We ran r2SCAN+rVV10 on Ba2AuBi in Fm-3m and found that its computed E_g (direct) is 1.05 eV. We ran r²SCAN on LiYCoH5 in P4/nmm and found that its V/N is 9.5 Å³ per atom. We ran r2SCAN+rVV10 on Cs2LiThBr6 in R-3m and found that its ΔH_f is -1.86 eV/atom. When Ca2Zn2TiN4 in C2/m is calculated with r²SCAN, the ΔH_f is -0.80 eV/atom. We ran r²SCAN on Tc2MnB3 in Cmcm and found that its modulus of rigidity (G) is 160 GPa and its modulus of elasticity in tension is 406 GPa. We ran r²SCAN on KCuCr2Se4 in C2 and found that its V/N is 20.8 Å³ per atom. When GdMoO4Cl in C2/m is calculated with r²SCAN, the average Li binding energy at interstitial sites is 1.59 eV/atom, the relative volume change on filling with lithium is -3.4 %, the average Li insertion potential vs. Li metal is 1.59 V, the lithium uptake in atoms per formula unit is 1 and the decomposition energy after filling with lithium (negative if stable) is 109 meV atom⁻¹. We ran PBE-1/2 on Cu 3d and S 3p on CuBS2 in I-42d (shells: Cu 3d S 3p) and found that its difference between the minimum direct gap and the fundamental gap in PBE-1/2 applied to Cu 3d and S 3p is 0.01 eV.